Simulation summary

crystal  symmetry  case  theory  remark  result
2H-MoTe2 (P63/mmc) with Nb on 4.17% of the Mo sites (5.4×10²⁰ cm⁻³)  -  bulk layered crystal, periodic array of neutral dopants, at the undoped r2SCAN+rVV10 lattice, no spin-orbit coupling  HSE06 on r²SCAN+rVV10 geometries  this method missed its lab check  rigid-band m*_opt of the dopant-free host at matched hole concentration 1.12 mₑ; ħω_p (unscreened, undoped host in the RBA, equal hole density) 0.814 eV
In-Ga-Zn oxide (amorphous, 1:3:6 metal atomic ratio)  -  O atom (of a hydroxyl; neighbours Ga at 1.92 Å (which has 4 O), Zn at 1.98 Å (4 O); H at 0.980 Å; 0.98 Å from the defect) at interstitial H (charge -1; as a hydroxyl; nearest metals Zn at 2.4 Å, Ga at 2.4 Å, Ga at 2.6 Å, Ga at 2.8 Å and Zn at 3.1 Å)  LAK ΔSCF on r²SCAN geometries  a learned potential made the glass; metals trap two of the electrons, and in HSE06 such forms are almost never as stable as charge +1; without the cell's charged background, about 0.2 eV higher per unit of positive charge  E_B(O 1s) − ⟨E_B(O 1s, defect-free film)⟩ 1.62 eV
NH4⁺-assisted cleavage by F⁻ of the Si–Ge bond in a SiH(GeH3)(OH)-GeH3 cluster representing SiGe in water  -  3 further explicit waters, etchant at 1 mol/L, its parts already together, associative path  ωB97M-V/SMD//B3LYP-D4  this method missed its lab check; the change with temperature is unreliable; ωB97M-V's barriers for Ge and SiGe are far above those from measured etch rates  free energy of activation ΔG_act (80 °C, max. rise from reactants or any prior minimum) 50.5 kJ/mol; log10 of the per-bond transition state theory rate in s⁻¹ at 80 °C with 1 M preformed etchant complex 5.4
4H-SiC  -  defect pair of sulfur on the carbon site and boron on the carbon site, 4H polytype, charge +1, on the C site with 4 Si at 1.89 Å and the C site with 4 Si at 1.88 to 1.90 Å  r2SCAN  -  mean Bader charge per atom for 6 C atoms lying 4.1 Å from the defect center -2.73 e; Bader charge on a single Si atom at 4.5 Å from the defect centre 2.73 e; Bader charge on a single C atom at 4.5 Å from the defect centre -2.73 e; Bader charge on a single C atom at 4.7 Å from the defect centre -2.73 e
free-standing (011) slab of monoclinic (P21/c) Hf0.5Zr0.5O2 with 8 cation layers  -  Hf and Zr in alternate planes, with 1 × (O replaced by 2 Cl) on each face per 38 Å² cell  LDA on r²SCAN+rVV10 geometries  not checked against measurements  surface formation energy (mean of both faces, relative to the crystal and free HCl and H2O at 0 K) 0.6 J/m^2; ΔE vs. bulk m-phase (P21/c) and free HCl and H2O at 0 K 172.9 meV per cation; reaction energy relative to the bare film per O replaced by 2 Cl, consuming HCl and releasing H2O (negative if favorable) -2.740 eV; absolute vacuum-level difference between the two surfaces 0.04 eV
reaction HfHCpN* → HfCpN* + H* on Hf/N-terminated HfN(100)  -  -  r²SCAN+rVV10//rev-vdW-DF2  the same calculation in rev-vdW-DF2 missed its lab check  forward activation barrier from the adsorbed reactant 1.24 eV
amorphous Ga-Zn-O with Ga:Zn = 5:1  -  Ga atom (bonded to 4 O and 1 H; to 4 O without the defect; 1.79 Å from the defect) at an O vacancy holding one H (charge -1; as H on metal; the missing O was bonded to 2 Ga and 1 Zn; nearest metals Ga at 1.6 Å, Ga at 1.6 Å, Zn at 2.3 Å, Ga at 2.9 Å and Ga at 3.1 Å)  LAK on r²SCAN geometries  such values missed their lab check; a learned potential made the glass; metals trap two of the electrons  ⁷¹Ga NMR quadrupolar coupling parameter C_Q -17.5 MHz
Pt  Fm-3m  Br migration by the interstitial mechanism  r²SCAN+rVV10 + harmonic transition-state theory on rescaled r²SCAN geometries and vibrations  not checked against measurements; run without spin, though r2SCAN would give the crystal moments; the small cell strains the interstitial, raising its energy; the small cell strains the saddle, raising its energy; most of the impurity would be trapped at vacancies, so a measured diffusivity would be lower  log₁₀ D (D in m²/s) at 100 °C -13.1; log₁₀ D (D in m²/s) at 400 °C -10.1; log₁₀ D (D in m²/s) at 800 °C -8.7; effective activation energy of diffusivity, −k_B d(ln D)/d(1/T), at 400 °C 0.50 eV; log₁₀[D₀/(m² s⁻¹)] at 400 °C -6.4
Σ9 (221)[1-10] symmetric tilt grain boundary in fluorite CoSi2 with Al at the Co site  -  2.36 solute atoms per nm²  r2SCAN  -  minimum Al–Si separation 2.39 Å; minimum Al–Co separation 2.42 Å; Bader partial charge on the Al solute 2.00 e; increase in normal expansion over the pure, solute-free grain boundary 0.11 Å
V_N near the interfaces of Si3N4 on polar-terminated Al0.25Ga0.75N  -  3.4 Å into the amorphous Si3N4 from interface 1, the metal face, (0001), of Al0.25Ga0.75N against Si3N4, total charge +1, reaction: the N vacancy + H2 → 2 H on its cations  r²SCAN + transition-state theory with a kT/h prefactor  one path at one site in one model; not checked against measurements  base-10 logarithm of the zero-point-corrected forward rate in s⁻¹ at 125 °C 3.2; base-10 logarithm of the zero-point-corrected forward rate in s⁻¹ at 400 °C 7.4; log10(k_reverse [s⁻¹]) at 125 °C, incl. ZPE -7.5; log10(k_reverse [s⁻¹]) at 400 °C, incl. ZPE 1.1
entrance-channel complex of the gas-phase SiF(CH3)3 + Al(CH3)3 → Si(CH3)4 + Al(CH3)2F exchange reaction  -  singlet  ωB97X-D3(BJ)  -  ΔS with respect to the free reactants at 298 K and 1 bar -155.6 J/(mol K); Hirshfeld partial charge summed over the first reactant's atoms 0.25 e
amorphous In-Ga-O with In:Ga = 2:1  -  O atom (bonded to 2 In and 1 Ga at 1.85 to 2.18 Å), defect-free, quenched sample 5  HSE06 on r²SCAN geometries  such values missed their lab check; a learned potential made the glass  ¹⁷O quadrupole coupling constant (C_Q) 4.91 MHz
the reaction MoH2Cp2(g) + 4 SiCl4(g) + 4 H2(g) → MoSi2(s) + 2 cyclo[CH(SiCl3)CHCHCHCH](g) + 10 HCl(g)  -  -  ωB97M-V with measured sublimation enthalpies and rev-vdW-DF2's formation energy of the solid  this method missed its lab check  change in enthalpy on reaction, ΔH, at 298 K 5.40 eV
cubic Zn4SeS3  P-43m  chlorine at an interstitial site, an ordered alloy  DD-RSH-CAM  a lower state may be missing; a further charge may be stable; this method missed its lab check  lowest charge state that is stable -1 e
HfO2/Si(001) stack  -  O atom (bonded to 2 Hf at 1.96 to 1.99 Å with an angle of 128°; 4.0 Å from the defect's centre; 2.4 Å into the amorphous HfO2 from the interface) at an O vacancy (charge 0; 3.2 Å into the amorphous HfO2 from the interface) in a stack  PBEsol ΔSCF on HSE06 geometries  atoms' shifts narrowly missed their lab check; one small model of the interface  O 1s BE shift (reference: mean peak position inside the amorphous HfO2, defect absent) -0.37 eV; O 1s ΔBE (initial-state part, ref. mean BE inside a-HfO2 without the defect) -0.04 eV; final-state contribution to the O 1s core-level shift relative to the mean line inside defect-free amorphous HfO2 -0.33 eV
adsorbed SiF3I on Si-terminated Mo5Si3(110)  -  -  rev-vdW-DF2  this method missed its lab check  ΔE_ads (negative for stable adsorption) -0.38 eV; formation energy (gas-phase reference states: HF, SiH4, HI, H2) -4.80 eV